Simulation summary

* ordered In0.4Ga0.4Al0.2N in R3m, neutral Ga monovacancy (site 2 of 2), 40-atom supercell: LDA (remark: doubtful) net spin magnetic moment per cell 0.123 μB, maximum local spin moment 0.008 μB
* Sc2InN3 in I4/mmm, neutral In on the Sc site, 30-atom supercell: GGA-PBE mean outward relaxation of the nearest neighbours around the defect 0.058 Å, maximum atomic displacement in the host lattice 0.084 Å
* ScGa2AlN4 in P-42m, Sn substituting for Al, 1 in 4: GGA-PBEsol lattice parameter a 4.624 Å, c 4.568 Å, average of the 4 shortest interatomic distances from the doping site 2.106 Å, ΔV/V (per-atom volumes) 3.160 %
* AlBNAs in Cm: GGA-PBEsol lattice parameter a 9.842 Å, unit cell dimension b 2.589 Å, c 5.649 Å, ρ_calc 3.166 g/cm³, average nearest-neighbor distance 1.724 Å, conventional unit cell angle β 112.6 °
* (11-20)-oriented ordered Mg0.5Zn0.5Se surface in R3m, 6.1 Å thick film: r²SCAN ionisation energy 6.03 eV
* NaScHgCd in P4mm, (110) surface, 7.4 Å film: GGA-PBEsol theoretical electronic band gap 0.00 eV
* AlGaMgS4 in R3m, sheet, 1L nanosheet: vdW-DF-C09 (remark: doubtful: it includes the strain energy of another functional's geometry) heat of formation -1.00 eV/atom
* (001)-oriented pyrite-type OsSe2 surface, 8.9 Å thick film: r²SCAN theoretical electronic band gap 0.40 eV